Simulation summary

With r2SCAN+rVV10, we obtain for polar Pca2₁ Hf<sub>0.5</sub>Zr<sub>0.5</sub>O<sub>2</sub> containing Ca on 6.25% of cation sites together with compensating O-site vacancies on 3.12% of O sites (cell and ions relaxed to zero stress, single Hf<sub>15</sub>Zr<sub>15</sub>Ca<sub>2</sub>O<sub>62</sub> SQS cell) a density of 7.849 g/cm³ and an effective polar phonon frequency of 301 cm-1.

With r2SCAN+rVV10, we obtain for Gd-doped m-HfO<sub>2</sub> (P21/c), 6.25 cat% Gd, with 1.56% compensating O vacancies (epitaxially strained to the (111) plane of the polar phase at +3% biaxial strain, in its own lowest-energy orientation, single Hf<sub>30</sub>Gd<sub>2</sub>O<sub>63</sub> SQS) a density of 10.154 g/cm³ and an effective polar phonon frequency of 331 cm-1.

Calculations on polar orthorhombic (Pca21) HfO2 with Ce on 12.5% of the cation sites ((001) film at 0% biaxial strain, one quasi-random Hf28Ce4O64 cell) with r2SCAN+rVV10 yield a density of 10.006 g/cm³ and an effective polar phonon frequency of 294 cm-1.

Calculations on random vacancies on the Al sublattice of Al<sub>3</sub>Os<sub>2</sub> [I4/mmm, No. 139] (c = 6.0/100 per lattice site, or 10% relative to Al sites only) with PBEsol yield a density of 11.3 g/cm³ and a volume change from the perfect crystal with as many sites (uncertain by 0.5 points or more) of -2.6 %.

Calculations on tetragonal Hf<sub>0.5</sub>Zr<sub>0.5</sub>O<sub>2</sub>:Y,Ta (P42/nmc, 6.25% Y and 6.25% Ta relative to all cations) (cell and ions relaxed to zero stress, single Hf<sub>14</sub>Zr<sub>14</sub>Y<sub>2</sub>Ta<sub>2</sub>O<sub>64</sub> SQS cell) with r2SCAN+rVV10 yield a density of 8.266 g/cm³ and an effective polar phonon frequency of 188 cm-1.

Calculations on wurtzite AlN with 4.17% Zn and 2.08% V on the cation sublattice (cell and ions relaxed to zero stress, single Al<sub>45</sub>Zn<sub>2</sub>VN<sub>48</sub> SQS cell) with r2SCAN+rVV10 yield a density of 3.422 g/cm³, an effective polar phonon frequency (perpendicular to c) of 657 cm-1 and an effective polar phonon frequency (along c) of 599 cm-1.

Calculations on In-doped wurtzite AlN with In on 16.7% of cation sites (film orientation (0001), +2% biaxial strain, Al<sub>40</sub>In<sub>8</sub>N<sub>48</sub> simulation cell, one quasi-random structure) with r2SCAN+rVV10 yield a density of 4.044 g/cm³, an effective polar phonon frequency (perpendicular to c) of 599 cm-1 and an effective polar phonon frequency (along c) of 558 cm-1.

Calculations on wurtzite AlN with B on 16.7% of the cation sites, with the dopants filling whole columns along c (stress-free, Al40B8N48 cell) with r2SCAN+rVV10 yield a density of 3.337 g/cm³, an effective polar phonon frequency (perpendicular to c) of 679 cm-1 and an effective polar phonon frequency (along c) of 634 cm-1.

Calculations on monoclinic (P21/c) HfO2 with La on 12.5% of the cation sites and Ta on 12.5% of the cation sites (stress-free, one quasi-random Hf24La4Ta4O64 cell) with r2SCAN+rVV10 yield a density of 9.699 g/cm³ and an effective polar phonon frequency of 316 cm-1.

With r2SCAN+rVV10, we obtain for wurtzite Al<sub>0.67</sub>Sc<sub>0.33</sub>N in which Si replaces 8.33% of the cations and C replaces 8.33% of the anions (cell and ions relaxed to zero stress, single Al<sub>28</sub>Sc<sub>16</sub>Si<sub>4</sub>C<sub>4</sub>N<sub>44</sub> SQS cell) a density of 3.399 g/cm³, an effective polar phonon frequency (perpendicular to c) of 615 cm-1 and an effective polar phonon frequency (along c) of 474 cm-1.

With r2SCAN+rVV10, we obtain for wurtzite AlN with 8.33% Ca and 8.33% Zr on the cation sublattice (film orientation (0001), 0% biaxial strain, Al<sub>40</sub>Ca<sub>4</sub>Zr<sub>4</sub>N<sub>48</sub> simulation cell, one quasi-random structure) a density of 3.505 g/cm³, an effective polar phonon frequency (perpendicular to c) of 611 cm-1 and an effective polar phonon frequency (along c) of 534 cm-1.

Calculations on Si<sub>2</sub>Br<sub>6</sub>(cr) (molecular crystal, SG C2/m, 1 f.u./primitive cell) with rev-vdW-DF2 yield a density of 3.319 g/cm³, a lattice constant along the unique axis of 11.425 Å and a lowest optical phonon wavenumber at Γ of 21 cm-1.

With r2SCAN+rVV10, we obtain for P21/c monoclinic ZrO<sub>2</sub> doped with Ce on 12.5% of cation sites, dopants filling adjacent cation planes in turn, planes normal to b of the polar phase (no external stress, supercell composition Zr<sub>28</sub>Ce<sub>4</sub>O<sub>64</sub>) a density of 5.992 g/cm³ and an effective polar phonon frequency of 330 cm-1.

Calculations on solid Ru(C16H36Si4)(CO)3 (C16H36Si4 has SMILES C[Si](C)(C)C1=C([Si](C)(C)C)C([Si](C)(C)C)=C1[Si](C)(C)C) (molecular crystal, space group P21/c, 4 formula units per primitive cell) with rev-vdW-DF2 yield a density of 1.355 g/cm³ and a lattice constant along the unique axis of 16.027 Å.

Calculations on titanium-doped ZrO<sub>2</sub>, monoclinic P21/c polymorph, 37.5% cation-site doping (cell and ions relaxed to zero stress, single Zr<sub>20</sub>Ti<sub>12</sub>O<sub>64</sub> SQS cell) with r2SCAN+rVV10 yield a density of 5.366 g/cm³ and an effective polar phonon frequency of 315 cm-1.

With rev-vdW-DF2, we obtain for solid W(C10H9)(allyl)(CO)2 (C10H9 has SMILES Cc1cc2cccc[c-]2c1) (P21/c molecular solid, 4 f.u. in each primitive cell, hypothetical packing borrowed from the analogous molybdenum compound) a density of 2.161 g/cm³ and a lattice constant along the unique axis of 9.171 Å.

Calculations on the tetragonal P42/nmc phase of HfO<sub>2</sub> in which zirconium replaces 25% of the cations and fills consecutive cation planes normal to the polar phase's a axis one at a time (no external stress, supercell composition Hf<sub>24</sub>Zr<sub>8</sub>O<sub>64</sub>) with r2SCAN+rVV10 yield a density of 9.462 g/cm³ and an effective polar phonon frequency of 157 cm-1.

Calculations on Si-substituted Pca2₁ ZrO<sub>2</sub>, 6.25% of cation sites (film orientation (111), 0% biaxial strain, Zr<sub>30</sub>Si<sub>2</sub>O<sub>64</sub> simulation cell, one quasi-random structure) with r2SCAN+rVV10 yield a density of 5.863 g/cm³ and an effective polar phonon frequency of 293 cm-1.

Calculations on solid Ti(C8H13O3)2(OiPr)2 (C8H13O3 has SMILES CC([O-])=CC(=O)OC(C)(C)C) (ordered model of a disordered molecular solid, space group C2/c, 2 formula units in the primitive cell, assumed isostructural with the zirconium analog) with rev-vdW-DF2 yield a density of 1.224 g/cm³ and a lattice constant along the unique axis of 14.822 Å.

Calculations on polar orthorhombic (Pca21) HfO2 with Al on 6.25% of the cation sites and compensating vacancies on 1.56% of the O sites ((111) film at -1% biaxial strain, one quasi-random Hf30Al2O63 cell) with r2SCAN+rVV10 yield a density of 10.253 g/cm³ and an effective polar phonon frequency of 292 cm-1.

With r2SCAN+rVV10, we obtain for Sr-doped m-Hf<sub>0.5</sub>Zr<sub>0.5</sub>O<sub>2</sub> (P21/c), 3.12 cat% Sr, with 1.56% compensating O vacancies (epitaxially strained to the (001) plane of the polar phase at 0% biaxial strain, in its own lowest-energy orientation, single Zr<sub>16</sub>Hf<sub>15</sub>SrO<sub>63</sub> SQS) a density of 7.837 g/cm³ and an effective polar phonon frequency of 343 cm-1.

Calculations on tetragonal (P42/nmc) HfO2 with Sm on 12.5% of the cation sites and compensating vacancies on 3.12% of the O sites (stress-free, one quasi-random Hf28Sm4O62 cell) with r2SCAN+rVV10 (remark: the tetragonal cell is distorted, and is tetragonal only on average; nearer to cubic than to tetragonal) yield a density of 10.146 g/cm³ and an effective polar phonon frequency of 242 cm-1.

Calculations on wurtzite AlN with La on 33.3% of the cation sites ((0001) film at -1% biaxial strain, one quasi-random Al32La16N48 cell) with r2SCAN+rVV10 yield a density of 4.931 g/cm³, an effective polar phonon frequency (perpendicular to c) of 411 cm-1 and an effective polar phonon frequency (along c) of 391 cm-1.

Calculations on Gd-doped m-ZrO<sub>2</sub> (P21/c), 6.25 cat% Gd, with 1.56% compensating O vacancies (cell and ions relaxed to zero stress, single Zr<sub>30</sub>Gd<sub>2</sub>O<sub>63</sub> SQS cell) with r2SCAN+rVV10 yield a density of 5.912 g/cm³ and an effective polar phonon frequency of 343 cm-1.

With r2SCAN+rVV10, we obtain for wurtzite GaN with 8.33% Zn and 8.33% Hf on the cation sublattice (film orientation (0001), 0% biaxial strain, Ga<sub>40</sub>Zn<sub>4</sub>Hf<sub>4</sub>N<sub>48</sub> simulation cell, one quasi-random structure) a density of 6.586 g/cm³, an effective polar phonon frequency (perpendicular to c) of 538 cm-1 and an effective polar phonon frequency (along c) of 474 cm-1.

Calculations on wurtzite GaN with 8.33% Li and 8.33% Nb on the cation sublattice (cell and ions relaxed to zero stress, single Ga<sub>40</sub>Li<sub>4</sub>Nb<sub>4</sub>N<sub>48</sub> SQS cell) with r2SCAN+rVV10 yield a density of 5.766 g/cm³, an effective polar phonon frequency (perpendicular to c) of 518 cm-1 and an effective polar phonon frequency (along c) of 404 cm-1.

With r2SCAN+rVV10, we obtain for glassy MgSiO<sub>3</sub> (from 5 simulation cells, each containing 110 atoms) (remark: a learned potential made the glass) a density of 2.81 g/cm³.

With r2SCAN+rVV10, we obtain for polar Pca2₁ ZrO<sub>2</sub> containing La on 6.25% of cation sites together with compensating O-site vacancies on 1.56% of O sites (film orientation (001), -1% biaxial strain, Zr<sub>30</sub>La<sub>2</sub>O<sub>63</sub> simulation cell, one quasi-random structure) a density of 6.120 g/cm³ and an effective polar phonon frequency of 299 cm-1.

With r2SCAN+rVV10, we obtain for P21/c-phase Hf<sub>0.5</sub>Zr<sub>0.5</sub>O<sub>2</sub> with an uncompensated oxygen-vacancy concentration of 1.56% of oxygen sites (epitaxially strained to the (111) plane of the polar phase at -2% biaxial strain, in its own lowest-energy orientation, single Hf<sub>16</sub>Zr<sub>16</sub>O<sub>63</sub> SQS) (remark: the monoclinic phase is strongly distorted) a density of 8.017 g/cm³ and an effective polar phonon frequency of 321 cm-1.

Calculations on polar orthorhombic (Pca21) HfO2 with In on 6.25% of the cation sites and compensating vacancies on 1.56% of the O sites ((111) film at +2% biaxial strain, one quasi-random Hf30In2O63 cell) with r2SCAN+rVV10 yield a density of 10.046 g/cm³ and an effective polar phonon frequency of 284 cm-1.

Calculations on solid Zn4(dmae)4(Et)4 (molecular crystal in P21/c with Z = 4 in the primitive cell, ordered approximant of a disordered structure) with rev-vdW-DF2 yield a density of 1.425 g/cm³ and a lattice constant along the unique axis of 10.770 Å.

With PBEsol, we obtain for randomly placed Si vacancies in ZrSi2 [Cmcm] (5.9 per 100 lattice sites, or 9% of the Si sites) a density of 4.88 g/cm³ and a volume change from the perfect crystal with as many sites (uncertain by 0.5 points or more) of -0.9 %.